First-principles data

Task: estimate the optB86b-vdW on r²SCAN geometries result for Pt diffusion by exchange with a vacancy in tetragonal CuAl2 (copper dialuminide) [I4/mcm] (from substitutional Pt on the Al sublattice plus an Al vacancy, the most stable pair having Pt on an Cu site) (remark: not checked against measurements; the host rearranges differently round the pair and the lone vacancy).
Answer: vacancy–solute binding energy, positive for attraction 0.34 eV

Q: What does r²SCAN give for Y diffusion by exchange with a vacancy in cubic Ni3Si (trinickel silicide) [Pm-3m] (Ni-site substitutional–vacancy pair, vacancy also on the Ni site) (remark: not checked against measurements)?
A: The vacancy–solute binding energy, positive for attraction is 1.54 eV.

Q: What does r²SCAN give for Ca diffusion by exchange with a vacancy in trigonal W2C (tungsten hemicarbide) [P-31m] (W-site substitutional–vacancy pair, vacancy also on the W site) (remark: not checked against measurements)?
A: The vacancy–solute binding energy, positive for attraction is 0.61 eV.

Q: What does RPBE on r²SCAN geometries give for Ru diffusion by exchange with a vacancy in cubic NiAl (nickel monoaluminide) [Pm-3m] (from substitutional Ru on the Al sublattice plus an Al vacancy, the most stable pair having Ru on an Ni site) (remark: not checked against measurements; a lower, disordered structure isn't counted)?
A: The vacancy–solute binding energy, positive for attraction is 0.46 eV.

Q: What does RPBE on r²SCAN geometries give for Pt migration by the vacancy mechanism in RuSi [Pm-3m] (on Si's site, paired with a vacancy of Si) (remark: not checked against measurements)?
A: The vacancy–solute binding energy, positive for attraction is 0.01 eV.

Q: What does RPBE on r²SCAN geometries give for Hf migration by the vacancy mechanism in NiSi2 [Fm-3m] (on Ni's site, paired with a vacancy of Ni) (remark: not checked against measurements; the host rearranges differently round the pair and the lone vacancy; in the lowest pair an atom of Si has filled the Ni vacancy and left its own site empty)?
A: The vacancy–solute binding energy, positive for attraction is 1.44 eV.

Q: What does r²SCAN give for Fe diffusion by exchange with a vacancy in tetragonal MoSi2 (moly disilicide) [I4/mmm] (Mo-site substitutional–vacancy pair, vacancy also on the Mo site) (remark: not checked against measurements; may not be converged with the cell's size)?
A: The vacancy–solute binding energy, positive for attraction is 0.11 eV.

Task: estimate the r²SCAN result for Cd diffusion by exchange with a vacancy in orthorhombic TiSi2 (titanium disilicide) [Cmcm] (on the Si site, paired with a V_Si, axes a < c < b) (remark: not checked against measurements).
Answer: vacancy–solute binding energy, positive for attraction -0.12 eV